With r2SCAN+U, we obtain for MgPaPuO$_6$ (P-31c) a size of the spin moment per plutonium atom with spin-orbit interaction included of 2.59 μ_B and a net μ$_{spin}$ (SOC) of 2.84 μB per formula unit.
Calculations on Cu2BeGeS4 (I-42m) with r2SCAN meta-GGA yield an effective mass of electrons in the (001) plane of 0.37 m_e and a conduction-band effective mass along c of 1.1 m_e.
With r2SCAN meta-GGA, we obtain for the 119Sn Mössbauer spectrum of Y$_3$Sn$_7$ (Cmmm) an average isomer shift relative to CaSnO$_3$ or SnO$_2$ of 2.31 mm/s.
With r2SCAN meta-GGA, we obtain for NiRhIr$_2$ (Pmm2) an average net Bader charge per Ni atom of 0.27 e, an average net Bader charge per Rh atom of -0.02 e and an average net Bader charge per Ir atom of -0.12 e.
With r2SCAN meta-GGA, we obtain for NaTiO(PO$_4$) (P2$_1$/c) a 3d orbital population per Ti atom (occupied states) of 1.9, a centre of gravity of the occupied Ti 3d states with respect to the top of the valence band of -2.82 eV, a 3p orbital population per P atom (occupied states) of 1.0, a centre of gravity of the occupied P 3p states with respect to the top of the valence band of -5.04 eV, a 2p orbital population per O atom (occupied states) of 5.0 and a centre of gravity of the occupied O 2p states with respect to the top of the valence band of -2.38 eV.
Calculations on Sc$_2$VNi$_9$ (P4/mmm) with r2SCAN meta-GGA yield a wavelength of the dip in reflectivity of 690 nm and a reflectance at the dip of 60 %.
Calculations on NbFeAs (F-43m) with r2SCAN meta-GGA yield a splitting of the top two valence bands of 0.00 eV.
Calculations on La6In2Ga (P-62m) with r2SCAN meta-GGA yield a ħω_p of 1.91 eV, an RMS Fermi velocity of 2.37 ×10⁵ m/s, an electrical resistivity times electron MFP of 34.9 ×10⁻¹⁶ Ω m², a minimum unscreened plasma frequency of 1.54 eV, a ħω_p (max) of 2.49 eV and a ρλ along the most favorable axis of 21.1 ×10⁻¹⁶ Ω m².
With r2SCAN meta-GGA, we obtain for BaSrNF (R3m) an effective mass of electrons in the (001) plane of 0.48 m_e and a conduction-band effective mass along c of 0.71 m_e.
With r2SCAN+U shifted to the HSE06 gap, we obtain for Fe$_3$Cr$_2$P$_6$TeO$_{24}$ (R3) a long-wavelength refractive index of 1.91, an electronic dielectric constant of 3.64, a refractive index at 589 nm of 1.99, a birefringence Δn at long wavelengths of 0.029, a birefringence at 589 nm of 0.052 and a photon energy at which the direct absorption coefficient reaches 1 μm⁻¹ of 2.63 eV.
With r2SCAN+rVV10, we obtain for Y$_2$PtSb (Amm2) a CIELAB lightness L* of 72, an a* (CIELAB colour) of 2, a CIELAB yellow-blue coordinate b* of -5 and a colour coordinate C* (CIELAB) of 6.
Calculations on Ag1 Nb1 Se4 Tl2 (Fddd, #70) with r2SCAN+rVV10 yield a volume per atom of 29.0 Å^3/atom.